At the r2SCAN meta-GGA level, SrBi₂O₆ (strontium bismuth oxide) (P3̄1m) shows a calculated density of 6.91 g/cm^3, a formation energy with respect to competing phases of 22 meV/atom and a crystal binding energy relative to isolated atoms of 4.06 eV atom⁻¹.